Simulation summary

Within rev-vdW-DF2//r²SCAN+rVV10, the reaction Al* + 3 F* + 2 Al(CH3)3(g) → Al vacancy + 3 AlF(CH3)2(g) at a top Al atom (originally bonded to 3 O and 3 F) on fluorinated α-Al2O3(0001) with 15.3 F/nm² (lateral cell area of 1.37 nm²) (remark: r2SCAN+rVV10 missed its lab check on which materials etch) is found to have an overall reaction energy per atom removed of 3.43 eV.
The etch reaction AlF3(s) + H(Me2amd)(g) → AlF2(Me2amd)(g) + HF(g) (Me2amd = N,N'-dimethylacetamidinate) of bulk solid phase of AlF3 in R-3c was studied in rev-vdW-DF2//r²SCAN+rVV10 (remark: only r2SCAN+rVV10 has a lab check's verdict), where its overall reaction energy per atom removed equals 2.47 eV.
Within RPBE//r²SCAN+rVV10, the etch reaction GaF3(s) + HCOOH(g) → GaF2(HCOO)(g) + HF(g) of bulk solid phase of GaF3 in R-3c (remark: only r2SCAN+rVV10 has a lab check's verdict) is found to have an overall reaction energy per atom removed of 0.88 eV.
The reaction Li* + F* + SiI4(g) → Li vacancy + LiI(g) + SiFI3(g) at a top Li atom (originally bonded to 5 F) on LiF (100) surface (lateral cell area of 1.18 nm²) was studied in ωB97M-V//r²SCAN+rVV10 (remark: r2SCAN+rVV10 missed its lab check on which materials etch), where its overall reaction energy per atom removed equals 2.98 eV.
Within RPBE//r²SCAN+rVV10, the reaction Hf* + 4 F* + 2 Hacac(g) → Hf vacancy + HfF2(acac)2(g) + 2 HF(g) at a top Hf atom (originally bonded to 6 F) on HfF4 (100) surface (lateral cell area of 1.52 nm²) (remark: r2SCAN+rVV10 missed its lab check on which materials etch) is found to have an overall reaction energy per atom removed of 0.99 eV.
The reaction Hf* + 4 Cl* + 2 H(Me2amd)(g) → Hf vacancy + HfCl2(Me2amd)2(g) + 2 HCl(g) (Me2amd = N,N'-dimethylacetamidinate) at a top Hf atom (originally bonded to 4 O and 3 Cl) on HfO2(-111) (monoclinic, chlorinated surface, 9.2 Cl/nm²) (lateral cell area of 1.31 nm²) was studied in r²SCAN+rVV10 (remark: this method missed its lab check on which materials etch; includes the strain of a crowded layer; may include a rearrangement of the surface), where its overall reaction energy per atom removed equals 1.59 eV.
The reaction Zr* + 4 F* + TMEDA(g) → Zr vacancy + ZrF4(TMEDA)(g) (TMEDA = tetramethylethylenediamine) at a top Zr atom (originally bonded to 6 F) on ZrF4(-111) in the β phase (lateral cell area of 1.80 nm²) was studied in ωB97M-V//r²SCAN+rVV10 (remark: not checked against measurements), where its overall reaction energy per atom removed equals 0.67 eV.
The etch reaction ScF3(s) + 3 H(Me2amd)(g) → Sc(Me2amd)3(g) + 3 HF(g) (Me2amd = N,N'-dimethylacetamidinate) of bulk solid phase of ScF3 in Pm-3m was studied in HSE06-D3(BJ)//r²SCAN+rVV10 (remark: only r2SCAN+rVV10 has a lab check's verdict), where its overall reaction energy per atom removed equals 4.57 eV.
Within HSE06-D3(BJ)//r²SCAN+rVV10, the reaction Ga* + 3 F* + 3 H2O(g) → Ga vacancy + Ga(OH)3(g) + 3 HF(g) at a top Ga atom (originally bonded to 3 F and 2 O) on (010) surface of fluorinated β-Ga2O3, 11.6 F atoms/nm² (lateral cell area of 1.37 nm²) (remark: r2SCAN+rVV10 missed its lab check on which materials etch; the surface is metastable, as it has a lower form) is found to have an overall reaction energy per atom removed of 4.96 eV.
The reaction Zr* + 4 F* + 3 H2(g) → Zr vacancy + ZrH3F(g) + 3 HF(g) at a top Zr atom (originally bonded to already come out onto the surface, 6.4 Å from its site, and has 6 F) on fluorinated monoclinic ZrO2(-111), with 18.0 F per nm² (in a rebuilt form of the surface, 1.33 nm² cell) was studied in HSE06-D3(BJ)//r²SCAN+rVV10 (remark: r2SCAN+rVV10 missed its lab check on which materials etch; the surface has many rebuilt forms, and lower ones may exist; the surface is metastable, as it has a lower form), where its overall reaction energy per atom removed equals 9.01 eV.
Within ωB97M-V//r²SCAN+rVV10, the reaction Sn* + 4 F* + CH3OH(g) → Sn vacancy + SnF3(OCH3)(g) + HF(g) at a top Sn atom (originally bonded to 5 O and 1 F) on surface-fluorinated rutile-type SnO2(110) with an areal F density of 9.3 nm⁻² (lateral cell area of 1.29 nm²) (remark: r2SCAN+rVV10 missed its lab check on which materials etch; sensitive to the slab's thickness) is found to have an overall reaction energy per atom removed of 6.19 eV.
The etch reaction NiCl2(s) + HI(g) → NiClI(g) + HCl(g) of bulk solid phase of NiCl2 in R-3m was studied in HSE06-D3(BJ)//r²SCAN+rVV10 (remark: only r2SCAN+rVV10 has a lab check's verdict), where its overall reaction energy per atom removed equals 2.33 eV.